Computed values

compound  space group  system  theory  result  observed
β-PtO2  Pnnm  -  r2SCAN+rVV10  elongation of the equilibrium shape 1.25; flatness of the equilibrium shape 1.018; share of the equilibrium shape on its main form of face 36 %; mean surface energy of the equilibrium shape 2.07 J/m²; formation energy of a 5 nm particle -0.493 eV per atom; sphericity of the equilibrium shape 0.93  -
Ti₄AgIn intermetallic  Cmmm  (0 1 0) surface plane  DFT-r2SCAN  adsorption energy of F by r2SCAN -2.674 eV  -
Cu2Al2Te3S  C2  -  DFT-r2SCAN  formation energy -0.53 eV/atom  -
zinc blende HgTe  -  -  DFT-r2SCAN  density 7.68 g/cm³; energy above competing phases -194 meV/atom; cohesive energy 1.57 eV/atom; states at Fermi level 0.01 per eV per atom  density = 8.17 g/cm³, cohesive energy = 295 kJ/mol (heats of formation)
CuAlTeS  I2₁2₁2₁  -  r2SCAN+rVV10  volume 22.3 Å³/atom  -
Sr3CaMn3TiO12  Pma2  -  DFT-HSE06  volume 10.9 Å³/atom  -
ZnIn₂SnP₄ (zinc indium tin phosphide)  I-42m  -  r2SCAN+rVV10  volume 23.9 Å³/atom  -
Zr8C7  Fm-3m  -  DFT-r2SCAN  bulk modulus 210 GPa  -